Compound  Space group  Case  Theory  Remark  Result
monoclinic HfO2  P21/c, no. 14  vanadium substitutional on Hf, charge -1, spin 1, about C1 symmetry, nucleus: O with 2 Hf at 2.02 to 2.08 Å and 1 V at 2.05 Å, 2.05 Å from the atom with the most spin  DD-PBE0 on HSE06 geometries  -  ¹⁷O A_iso 3.55 MHz; uniaxial hyperfine constant b of the oxygen-17 nucleus (A∥ = a + 2b) -1.43 MHz; ¹⁷O CQ -1.97 MHz; net spin within the atom's Voronoi cell 0.027 electrons
α-Al2O3  R-3c, no. 167  Hg substitutional on Al (Hg(Al)), charge 0, spin 1/2, about C1 symmetry, nucleus: O with 3 Al at 1.83 to 1.98 Å and 1 Hg at 2.05 Å, 4.13 Å from the atom with the most spin  r2SCAN on HSE06 geometries  in a test radical the isotropic part was over 25% off the all-electron value  ¹⁷O A_iso -48.2 MHz; uniaxial hyperfine constant b of the oxygen-17 nucleus (A∥ = a + 2b) -35.5 MHz
HfZrO4  Pc  Si on Hf's site next to W on Hf's site, polar orthorhombic phase, Hf and Zr in alternate (001) planes, charge +1, spin 1/2, about C1 symmetry, nucleus: O with 1 W at 1.87 Å and 2 Zr at 2.09 to 2.16 Å, 1.87 Å from the atom with the most spin  r2SCAN on HSE06 geometries  in a test radical the isotropic part was over 25% off the all-electron value  ¹⁷O A_iso 1.32 MHz; uniaxial hyperfine constant b of the oxygen-17 nucleus (A∥ = a + 2b) -3.63 MHz
monoclinic ZrO2  P21/c  N on O's site next to N on O's site, charge -1, spin 1/2, on the O site with 4 Zr at a mean 2.21 Å and the O site with 4 Zr at a mean 2.21 Å, about Ci symmetry, nucleus: O with 3 Zr at 2.04 to 2.13 Å, 2.97 Å from the atom with the most spin, mean of 2 alike  PBEsol on HSE06 geometries  this charge is never the stable one  ¹⁷O A_iso -2.75 MHz; uniaxial hyperfine constant b of the oxygen-17 nucleus (A∥ = a + 2b) -1.53 MHz; ¹⁷O CQ -0.43 MHz; net spin within the atom's Voronoi cell 0.008 electrons
anatase TiO2  I41/amd  F on O's site next to N on O's site, charge +1, spin 1/2, about Cs symmetry, nucleus: O with 3 Ti at 1.91 to 2.00 Å, 2.75 Å from the atom with the most spin, mean of 2 alike  r2SCAN on HSE06 geometries  this charge is never the stable one; in a test radical the isotropic part was over 25% off the all-electron value  ¹⁷O A_iso -13.4 MHz; uniaxial hyperfine constant b of the oxygen-17 nucleus (A∥ = a + 2b) -6.60 MHz